Simulation summary

With r2SCAN, we obtain for CoNiAs2 (P-3m1) a compression modulus of 152 GPa. Calculations on cubic NaH (sodium hydride) (Fm3̄m, No. 225) with r2SCAN yield a C11 of 49.0 GPa, a C12 of 12.1 GPa and a C44 of 24.0 GPa. With r2SCAN, we obtain for cubic GaInAg (F4̄3m, No. 216) an unscreened plasma frequency of 8.38 eV, an RMS Fermi velocity of 13.4 ×10⁵ m/s and an electrical resistivity times electron MFP of 9.61 ×10⁻¹⁶ Ω m². With r2SCAN, we obtain for Hf10Sn7 (P-31m) a density of electronic states at εF of 0.51 per eV per atom. With HSE06, we obtain for rhombohedral Ni₃CdCs₄F₁₂ (R3̄m, No. 166) a largest sphere-integrated Ni moment magnitude of 1.76 μB. With r2SCAN, we obtain for BaYPt10 (Pmmm) an imaginary part of the dielectric constant due to interband transitions at 3 eV of 12 and an imaginary part of the dielectric constant due to interband transitions at 5 eV of 6.3. With HSE06, we obtain for triclinic Ca(ClO₄)₂·4H₂O (P1̄, No. 2) a theoretical minimum direct band gap of 7.72 eV and a theoretical E_gap with SO coupling of 7.69 eV. With r2SCAN, we obtain for Ni2RhCu6 (P-6m2) a heat of formation of 0.09 eV/atom. Calculations on orthorhombic AlZn₅Pd₆ (Immm, No. 71) with r2SCAN yield an unscreened plasma frequency of 6.98 eV, an RMS Fermi velocity of 10.5 ×10⁵ m/s, an electrical resistivity times electron MFP of 11.3 ×10⁻¹⁶ Ω m², a min. plasma freq. of 5.80 eV, a plasma frequency along the direction where it is highest of 8.69 eV and a resistivity–mean free path product along the best axis of 7.62 ×10⁻¹⁶ Ω m². Calculations on monoclinic Cs₆HF₅ (C2/m, No. 12) with r²SCAN + SOC yield a bandgap (r2SCAN, SOC included) of 3.82 eV. Calculations on NbW (Fd-3m) with r2SCAN yield a heat of formation of -0.06 eV/atom. With r2SCAN, we obtain for orthorhombic GaMn₃V₄ (Pmmm, No. 47) a real permittivity ε′ at 633 nm of 5.7 and an Im(ε) at 633 nm of 19. With r2SCAN, we obtain for orthorhombic SnGaAgSc (Pmmm, No. 47) an average volume per atom of 19.4 Å3/atom. Calculations on trigonal Hf₆C₂N₃ (P3̄1m, No. 162) with r2SCAN yield a heat of formation of -1.40 eV/atom. Calculations on orthorhombic ZnAuY (Pnma, No. 62) with r2SCAN yield a ρλ product along the least favorable axis of 21.9 ×10⁻¹⁶ Ω m². With r2SCAN, we obtain for monoclinic PdLa₄S₇ (C2/m, No. 12) a band center ε_3p − EF of occupied S states of -1.99 eV.